| formula | symmetry | system | functional | result |
|---|---|---|---|---|
| Zr3Ni20P6 | Fm-3m | - | DFT-r2SCAN | ΔHf -0.58 eV per atom |
| trigonal CaMn2N2 | P-3m1, trigonal | - | DFT-r2SCAN | ΔHf -0.74 eV per atom |
| PbZn17Sn2S17 | P3m1 | - | DFT-r2SCAN | ΔHf -0.87 eV per atom |
| PbGe2Br3Cl3 | P31m | - | rev-vdW-DF2 | total magnetic moment per atom 0.00 μB/atom |
| rhombohedral BaAuBH4 | R3m, rhombohedral | - | DFT-HSE06 | theoretical bandgap energy 2.79 eV |
| beta-BaCu2S2 | - | - | r2SCAN+rVV10, without spin-orbit coupling, averaged at 300 K | mean hole effective mass mh* 1.41 m₀ |
| Ca3Mg3W2O12 | R3 | - | DFT-r2SCAN | total magnetic moment per atom 0.00 μB/atom |
| tetragonal CsAlH4 | I4_1/amd, tetragonal | - | G0W0 from r2SCAN (with r2SCAN's spin-orbit coupling added) | minimum vertical band gap from one-shot GW with spin-orbit coupling 7.27 eV; theoretical direct QP gap minus fundamental QP gap (G_0W_0, SOC included) 0.15 eV |
| delafossite CuAlO2 | R-3m | temperature: 300 | DFT-PBEsol | lattice thermal conductivity along the most conductive direction at room temperature from the Boltzmann transport equation with PBEsol 67.76 W/(m K); phonon thermal conductivity κph in the direction where it is lowest, from the Boltzmann equation with the PBEsol functional at room temperature 53.70 W/(m K); lattice thermal conductivity anisotropy κ_max/κ_min at room temperature (PBEsol, BTE) 1.26; average lattice thermal conductivity of the isotopically pure crystal at room temperature (BTE, PBEsol) 59.19 W/(m K); PBEsol-BTE average phonon linewidth normalized by frequency at room temperature 1.9 %; phonon mean free path at 50% cumulative lattice thermal conductivity at room temperature (BTE, PBEsol) 70.2 nm |
| cubic MgPtGe | F-43m, cubic | - | DFT-PBE | ΔHf -0.58 eV per atom |
| orthorhombic ScB2C2 | Pbcn, orthorhombic | - | DFT-r2SCAN | volume 9.9 Å^3/atom |
| Tm3Pt13Al2 | P4/mmm | - | a learned potential, on a structure that the potential relaxed and DFT didn't | MLIP-relaxed volume (no DFT relaxation) 16.40 Å^3/atom; formation energy from a machine-learning potential on its own relaxed structure without DFT relaxation -0.825 eV per atom; MLIP energy above competing phases (MLIP-relaxed structure, no DFT relaxation) 145 meV/atom |
| tetragonal LaIrGe | I4_1md, tetragonal | - | PBEsol, harmonic | minimum PBEsol ω_opt at Γ (< 0 if imaginary) 29 cm^-1; PBEsol wavenumber of the highest mode at q = 0 with no LO-TO correction 257 cm^-1; minimum phonon wavenumber over wave vectors that double the unit cell (DFT-PBEsol, negative when imaginary) 18 cm^-1; most negative imaginary-mode wavenumber calculated with the PBEsol functional (0 if none) 0 cm^-1; PBEsol highest phonon frequency ω_max 258 cm^-1; centroid of the PBEsol phonon density of states 122 cm^-1 |
| Sc3OsC4 | Immm | - | a learned potential, harmonic, on a structure that the potential relaxed and DFT didn't | frequency of the softest zone-centre optic mode with a machine-learning interatomic potential (negative when imaginary) 188 cm^-1; MLIP highest zone-center phonon frequency without the non-analytical correction 1073 cm^-1; lowest cell-doubling zone-boundary phonon frequency (MLIP, imaginary modes shown as negative) -22 cm^-1; largest imaginary phonon frequency from a machine-learning potential (given as negative, 0 if none) -28 cm^-1; maximum phonon frequency (machine-learning potential) 1073 cm^-1 |
| cubic BiPtS | P2_13, cubic | - | DFT-r2SCAN | ΔHf -0.36 eV per atom |
| orthorhombic BC2N | P222_1, orthorhombic | - | r2SCAN+D4 | total magnetic moment per atom 0.00 μB/atom |
| rhombohedral Li3TiS3Br | R3m, rhombohedral | - | DFT-r2SCAN | crystallographic density Dx 2.95 g/cc; ΔE vs. competing phases 124 meV/atom; cohesive energy Ec 3.93 eV per atom |
| tetragonal BaTiCuAs2 | I-4m2, tetragonal | - | DFT-r2SCAN | volume 22.6 Å^3/atom |
| orthorhombic LiZnAl | Imma, orthorhombic | - | DFT-r2SCAN | solar absorption efficiency of a flat surface 29 %; plasmonic quality factor −ε1/ε2 at 250 nm 1.64; 250 nm reflectivity 68 %; visible light transmittance of a film 10 nm thick 10 %; absolute reflectance anisotropy between polarizations at 250 nm 7 points |
| rhombohedral Ca5AsCl7 | R-3m, rhombohedral | - | DFT-r2SCAN | theoretical Kane energy EP of the lowest direct interband transition 1.47 eV |
| orthorhombic Cs2Se | Pnma, orthorhombic | - | DFT-HSE06 | theoretical bandgap energy 2.76 eV |
| tetragonal Y2NiSb4 | P-4m2, tetragonal | - | DFT-r2SCAN | phonon-limited electrical resistivity at room temperature in the lowest-resistivity direction 21.01 uOhm cm |
| cubic CaMg2 | Fd-3m, cubic | - | DFT-PBEsol | phonon-limited electrical resistivity at room temperature in the lowest-resistivity direction 10.41 uOhm cm; electrical resistivity anisotropy ratio (max/min) 1.00; Ziman resistivity ρe-ph at T = 77 K 1.53 uOhm cm; phonon-limited (1/ρ)(dρ/dT) at room temperature 0.36 % per K; electron mean free time in the Drude model at room temperature 17.3 fs; plasma frequency (PBEsol) 5.21 eV |
| CaYNiH5 | I4mm | - | DFT-r2SCAN | r2SCAN resistivity of a square wire of width 8 nm at room temperature 19.6 uOhm cm |